{"compound": "B1 cadmium monosulfide", "system": "-1% biaxial strain parallel to (110)", "lab value": "unstrained CdS (P63mc): band gap = 2.41 eV", "method": "rSCAN", "calculated direct band gap [eV]": 2.127}
{"compound": "triclinic La3AuS6", "space_group": "P-1", "system": "-2.4% biaxial strain parallel to (001)", "method": "DFT (PBEsol)", "calculated direct band gap [eV]": 1.074}